Computed values

Task: estimate the r2SCAN+rVV10 result for the etch step (*O)SiF3 + HF(g) + NH3(g) → *OH + NH3(g) + SiF4(g) (HF breaking the last Si-O back bond, with NH3 as the proton's relay; once the site has reacted with 2 HF) on a-SiO$_{2}$ with F at an areal density of 4.1 × 10¹⁴ cm⁻² (reaction site: Si, initial bonds to F: 1.56, 1.57 and 1.57 Å, to O: 1.60 Å, bond broken: 1.60 Å, cell area: 1.45 nm²) (remark: a proton is already shared or passed in the adsorbed state; one patch of a glass that a learned potential made; one site of one small amorphous model; the saddle covers only a later part of the step; the surface is metastable, as it has a lower form).
Answer: ZPE correction to E$_{a}$ (adsorbed state → TS) -0.05 eV